Formula, System, Functional, Remark, "Energy change of the surface reaction, each species adsorbed on its own [eV]"
reaction Si(CH3)2(OC(CF3)(CHC(CF3)(O)))* → hfac* + Si(CH3)2* on Ru(0001), hfac: hexafluoroacetylacetonate, rev-vdW-DF2, not checked against measurements, 0.08